According to r2SCAN+U+rVV10, Fe₂Cr₂O₉ [P1̄] has a largest atomic magnetic moment of 3.68 Bohr magnetons and a μ_0M_s of 0.00 T.
According to r2SCAN+DMFT at 600 K with a fixed double counting, Ta₂ReMn [Fm3̄m] (double counting: fixed, bands: r2scan, kelvin: 600) has a relative DMFT spectral weight of the magnetic ions at the poorer gap edge (taken as 0 for no gap or a gap set by a wide band) of 0.00 %.
According to r²SCAN, chromium monoarsenide (101̄2) [P6₃/mmc] has a surface energy of 1.21 J m⁻².
At the r²SCAN level, Sc₂Re [Fd3̄m] (remark: the magnetic order is undecided) shows a largest atomic magnetic moment of 0.05 Bohr magnetons, a μ_0M_s of 0.02 T, an unsigned degree of spin polarisation at EF of 14 % and a FM stabilisation energy against the most favourable competing order of 2 meV per magnetic atom.
At the r2SCAN+rVV10 level, Ca2CdO3 [I4/mmm] shows a calculated band-gap energy of 2.19 eV.
At the r²SCAN level, Gd₂NbO₅ [Cm] shows a magnetic moment per atom of 0.00 Bohr magnetons per atom.
According to r²SCAN, rubidium tetrahydroborate (111) [P4₂/nmc] has a surface energy of 0.19 J m⁻².
According to r²SCAN, CuV₈O₂₀ [Amm2] (remark: the magnetic order is undecided) has a FM stabilisation energy against the most favourable competing order of 1 meV per magnetic atom.